formula  space group  case  experimental value  theory  remark  result
Bi₂FeAlO₆ (bismuth iron aluminum oxide)  I4/m  -  -  MACE-MPA-0 (machine-learned potential)  -  lowest optical phonon at the zone centre (negative if imaginary) -174.8 cm⁻¹
Lu-Ni-In compound Lu₅Ni₂In₄  Pbam  -  -  DFT (PBE)  -  net magnetic moment 0.00 μB per atom
magnesium silicon phosphide  P3m1  -  MgSiP2 (chalcopyrite, I-42d): band gap = 2.03 eV  hybrid DFT (HSE06)  -  computed smallest direct gap 0.391 eV
Nb2Ru4CuAl3  Amm2  +1.6% biaxial strain in the (010) plane, other dimensions held  -  DFT-LDA  -  density of states within about 0.2 eV of the Fermi level 0.528 states/eV per atom; energy relative to the unstrained cell 10.70 meV/atom; mean in-plane stress, positive in tension 7.268 GPa
Ir-Co-Ni compound IrCo₂Ni  P4/mmm  under 16 GPa  -  DFT (r2SCAN)  doubtful  lowest optical phonon at the zone centre (negative if imaginary) 131.1 cm⁻¹
yttrium(III) selenide  -  2D slab  -  DFT (PBE)  -  electron affinity 4.56 eV
Co-Ni-Cu-Al compound Co₂Ni₃CuAl₆  Cm  -1.5% [001] uniaxial strain  -  DFT (PBE)  -  lattice constant a 12.12 Å; lattice constant b 4.126 Å; lattice constant c 6.968 Å; density 5.959 g/cm³; mean distance to the nearest neighbour 2.461 Å; shortest distance from Cu to its first shell of neighbours 2.479 Å
iron(II) iodide  -  2D slab  -  DFT (PBEsol)  -  density of states within about 0.2 eV of the Fermi level 1.009 states/eV per atom; spin polarisation near the Fermi level -98.06 %; mean in-plane Young's modulus of the sheet 36.90 N/m; largest spin moment on one atom 3.279 μB